According to r²SCAN+rVV10, Mg2Pb3S5 (R-3m) (+1% uniaxial strain along [1-100]) has an energy relative to the unstrained cell of 0.496 meV/atom and a uniaxial stress, positive in tension of 0.700 GPa. At the DFT (PBEsol) level, tetragonal HfTiMoNi (P4mm) (on the lattice of HfTiMoPd) shows a resistivity from phonons at 300 K (in the basal plane) of 27.00 μΩ cm, a resistivity from phonons at 300 K (along c) of 35.27 μΩ cm, an electron-phonon coupling constant λ of 0.508 and an electrons' mean free path at 300 K of 4.159 nm. According to DFT-LDA, ScGaAlN3 (P3m1) (-1% uniaxial strain along [1-100]) has a theoretical smallest direct gap of 1.839 eV. According to GW (G0W0@PBE), tetragonal CdZn<sub>2</sub>S<sub>3</sub> (I-4m2) (+3% biaxial strain in the (001) plane, other dimensions held) has a theoretical band gap of 2.42 eV. According to HSE06 hybrid DFT, AuSn2In (P4/mmm) has a density of states within about 0.2 eV of the Fermi level of 0.342 states/eV per atom and a mean Fermi velocity of 12.28 10⁵ m/s. According to DFT-LDA, rhombohedral CsMgN<sub>3</sub>O<sub>6</sub> (R3) (remark: doubtful: it includes the strain energy of another functional's geometry) has a formation energy of -1.24 eV per atom. According to HSE06 hybrid DFT, Al4NAs3 (Amm2) (+3% biaxial strain in the (010) plane, other dimensions held) (remark: without LO-TO splitting) has a highest zone-center phonon of 545 cm⁻¹. At the HSE06 hybrid DFT level, orthorhombic ScAlTa<sub>2</sub>O<sub>8</sub> (Imm2) shows a volume of 11.1 Å³ per atom.